DFT results

Crystal, Functional, Co-F separation at the saddle point for the dissociating bond [angstrom], "Rigid-slab imaginary frequency at the first-order saddle point, given as a positive number [cm-1]", net adsorbate charge at the transition state from Bader analysis [e], ΔZPE‡ (forward) [eV]
decomposition of surface-bound CoF2 to surface-bound CoF and fluorine adatom on Co(0001), rev-vdW-DF2, 2.25, 123, -0.62, -0.03